Computed values

When Au on Pd(100), at 330 K and 0.003 ML/s is calculated with PBE hop and exchange barriers with kinetic Monte Carlo, the fraction exchanged into the seed is 0.0 %.

When Pd-on-Pd(100) growth (substrate temperature 350 K, deposition rate 0.05 ML/s) is calculated with PBE hop and exchange barriers with kinetic Monte Carlo, the fraction exchanged into the seed is 0.0 %.

When the Cu overlayer formed on Rh(100) at T = 350 K and F = 0.1 ML s⁻¹ is calculated with PBE hop and exchange barriers with kinetic Monte Carlo, the fraction exchanged into the seed is 0.0 %.

When the +2%-strained Ag(100) surface at 360 K under an incident Ag flux of 30 ML/s is calculated with PBE hop and exchange barriers with kinetic Monte Carlo, the fraction exchanged into the seed is 0.0 %.